Computed values

MnAg2 [C2/m], +1.5% biaxial strain in the (010) plane
functional: PBEsol+DMFT
largest paramagnetic-state d-shell local moment at long times: 3.792 Bohr magnetons
maximum instantaneous local moment of a d shell: 3.873 Bohr magnetons